DFT results

## Y7Li3Ge2S8 [P1]
r2SCAN results
E_form: -1.91 eV atom⁻¹